Computed values

We ran SCAN on Cr (Im-3m) (remark: doubtful) and found that its electronic density of states near the Fermi level (within about 0.4 eV) is 0.659 states/eV per atom. We ran PET-OMat-S+D3(BJ) (machine-learned potential) on InSbSeTe2 (R3m, #160) and found that its formation energy per atom is -0.24 eV atom⁻¹. We ran r²SCAN on Sc2InAlO6 (R3, #146) and found that its a-axis lattice constant is 5.237 Å and its lattice parameter c is 14.00 Å. We ran GGA-PBEsol on Ta3AlCN3 (Pmm2) and found that its electronic density of states near the Fermi level (within about 0.4 eV) is 0.284 states/eV per atom.